DFT results

Q: What does r²SCAN give for tetragonal Nb4C2N (I4/mmm, tetragonal)?
A: The net spin moment is 0.00 μB/atom.

Q: What does r²SCAN give for rhombohedral Al28SiC20 (R3, rhombohedral)?
A: The net spin moment is 0.00 μB/atom.

Task: estimate the r²SCAN result for cubic Mn15RuN16 (Im-3m, cubic).
Answer: bulk modulus K 215 GPa

Task: estimate the r²SCAN+rVV10 result for monoclinic Cd6ZnSb2Te4 (C2/c, monoclinic).
Answer: ΔE_ads(H2O) with the XC functional of this run -0.69 eV

Q: What does r²SCAN give for rhombohedral Sc6Hf4C8Bi (R-3m, rhombohedral)?
A: The formation enthalpy is -0.82 eV per atom.

Task: estimate the r²SCAN result for the (01-1) surface plane of triclinic Bi12RhTa2ReO28 (P1, triclinic).
Answer: surface energy σ 0.58 J/m²

Task: estimate the r²SCAN+rVV10 result for pyrochlore Tl2Nb2O7.
Answer: theoretical density 7.89 g/cm^3, energy relative to competing phases 50 meV/atom, atomization energy per atom 5.64 eV per atom and electronic density of states at the Fermi level N(E_F) 0.04 per eV per atom

Q: What does RPA, on RPBE's structures give for the (0001) surface plane of Zr3AlC2 MAX phase?
A: The CO adsorption energy E_ads calculated within the random-phase approximation (RPA) is -2.50 eV.